* Si9Ge3N16 (space group P1), neutral Ge-on-Si antisite (site 4 of 9), 28-atom cell, from the pure elements: DFT-LDA (remark: doubtful: it includes the strain energy of another functional's geometry) formation energy E$_{f}$ 2.8 eV